Calculated properties

formula, symmetry, system, theory, result
CaScCu2Ge2, "P-3m1, trigonal", -, PBEsol, atomic volume 17.7 Å^3/atom
TiMoRu3Co3, "P4mm, tetragonal", -, r2SCAN, N(E) within ~0.2 eV of EF 1.078 states/eV per atom
LuScCS, "R3m, rhombohedral", -, r²SCAN+SOC, N(E) within ~0.2 eV of EF 0.032 states/eV per atom
CaPb2SnTe4, "P4/mmm, tetragonal", with the lattice vectors of SrPb2SnTe4, HSE06, calculated lowest direct bandgap 1.265 eV